Computed values

Q: What does GGA-PBEsol give for ScAlO3 [P21/m] (remark: doubtful)?
A: The hole mass (harmonic mean over directions) is 2.295 m_e.